Hg3Zn3Se4Te2 [P3m1, No. 156], +3% biaxial strain in the (0001) plane; SOGGA; volume: 28.0 Å³/atom